Simulation summary

Formula; Symmetry; Case; Method; Remark; Workfunction [eV]
Fe4Ge; -; (110) film, around 9 angstroms thick, outermost iron swapped out for osmium; PBEsol; -; 5.07
Na2PtS2; Cmc2_1; (100) slab, thickness t = 5.3 Å; TASK; -; 4.09
WRh3Al2; -; (101) film, ~11 Å thick ({301} of the parent tetragonal lattice), outermost Al replaced by Co; HSE06; -; 4.08
Heusler YPd2Sn; -; (110) slab, thickness t = 7.1 Å; HSE06; -; 3.59
Sr4IrAu; P4/mmm; (101) slab, thickness t = 12.7 Å; LDA; -; 1.51
La2PtCuGe4; Amm2; (010) slab, thickness t = 6.5 Å; PBEsol; -; 3.95
Ca4Pt3; R-3m; (10-11) slab, thickness t = 8.3 Å; r2SCAN+SOC; -; 2.43
HfZr2N; Immm; (010) slab, thickness t = 6.6 Å; v2-sregTM; -; 3.55
Au3Sn2Sb; -; (110) film, roughly 13 angstroms thick, using the ordered phase's crystallographic axes, outermost tin atoms replaced by indium; MS-B86bl; -; 4.14
CrPd2Au6; C2/m; (100) slab, thickness t = 11.5 Å; TASK; not the ground state; 4.57
Zr5C4N; Immm; (010) slab, thickness t = 4.6 Å; PBEsol; -; 2.91
SrPtAl2Si; I4mm; (100) slab, thickness t = 12.6 Å; HSE06; -; 3.89